Q: What does HSE06 give for amorphous Ge12Ga8Te80 (remark: a learned potential made the glass)?
A: The theoretical Eg excluding tail states is 1.226 eV.

Q: What does HSE06 give for amorphous As29Ga8Si5Se58 (remark: a learned potential made the glass)?
A: The theoretical Eg excluding tail states is 2.244 eV.

Task: estimate the HSE06 result for a-As–Sb–Te (6 at.% As, 17 at.% Sb and 77 at.% Te) (remark: a learned potential made the glass).
Answer: theoretical Eg excluding tail states 1.010 eV

Task: estimate the HSE06 result for a-As–Sb–Te (45 at.% As, 13 at.% Sb and 42 at.% Te) (remark: a learned potential made the glass).
Answer: theoretical Eg excluding tail states 1.344 eV